tetragonal Ag2MgSnTe4 in I-42m, tetragonal by r2SCAN+rVV10 => maximum phonon wavenumber 260 cm^-1, highest zone-center longitudinal optical phonon frequency 260 cm^-1, average phonon frequency ⟨ω⟩ 115 cm^-1, Debye temperature θ_D from the average phonon frequency 220 K, largest phonon band gap 43 cm^-1, ZPVE 21.3 meV/atom
defect chalcopyrite HgAl2Se4 by r2SCAN meta-GGA => maximum phonon wavenumber 396 cm^-1, highest zone-center longitudinal optical phonon frequency 392 cm^-1, average phonon frequency ⟨ω⟩ 181 cm^-1, Debye temperature θ_D from the average phonon frequency 347 K, largest phonon band gap 96 cm^-1, ZPVE 33.6 meV/atom
stannite Cu2HgGeS4 in I-42m by r2SCAN meta-GGA => maximum phonon wavenumber 386 cm^-1, highest zone-center longitudinal optical phonon frequency 381 cm^-1, average phonon frequency ⟨ω⟩ 192 cm^-1, Debye temperature θ_D from the average phonon frequency 369 K, largest phonon band gap 58 cm^-1, ZPVE 35.7 meV/atom
orthorhombic ScNiSi in Pnma, orthorhombic by r2SCAN meta-GGA => maximum phonon wavenumber 397 cm^-1, average phonon frequency ⟨ω⟩ 230 cm^-1, Debye temperature θ_D from the average phonon frequency 441 K, largest phonon band gap 25 cm^-1, ZPVE 42.8 meV/atom, specific heat capacity at constant volume c_V (T = 298 K) 0.508 kJ/(kg K)
monoclinic Mg4W2O9 in C2/c, monoclinic by r2SCAN+U => maximum phonon wavenumber 854 cm^-1, highest zone-center longitudinal optical phonon frequency 851 cm^-1, average phonon frequency ⟨ω⟩ 385 cm^-1, Debye temperature θ_D from the average phonon frequency 739 K, largest phonon band gap 12 cm^-1, ZPVE 71.7 meV/atom
hexagonal SiC in P6_3mc, hexagonal by r2SCAN meta-GGA => maximum phonon wavenumber 978 cm^-1, highest zone-center longitudinal optical phonon frequency 978 cm^-1, average phonon frequency ⟨ω⟩ 602 cm^-1, Debye temperature θ_D from the average phonon frequency 1156 K, largest phonon band gap 112 cm^-1, ZPVE 112.0 meV/atom [experiment: SiC (3C, F-43m): Debye temperature 1200 K; SiC (cubic, F-43m): zone-centre LO phonon 972 cm⁻¹]
monoclinic Lu2GeO5 in C2/c, monoclinic by r2SCAN meta-GGA => maximum phonon wavenumber 866 cm^-1, highest zone-center longitudinal optical phonon frequency 862 cm^-1, average phonon frequency ⟨ω⟩ 353 cm^-1, Debye temperature θ_D from the average phonon frequency 677 K, largest phonon band gap 85 cm^-1, ZPVE 65.6 meV/atom
cubic SrSnF6 in Fm-3m, cubic by r2SCAN meta-GGA (remark: has imaginary modes) => maximum phonon wavenumber 625 cm^-1, highest zone-center longitudinal optical phonon frequency 623 cm^-1